MgZn2CdS2Se2 (space group Pm) | PBEsol+U | energy of mixing ΔE_mix (reference states: MgCd3S2Se2 and MgZn3S2Se2, both in space group Pm): -2.564 meV atom⁻¹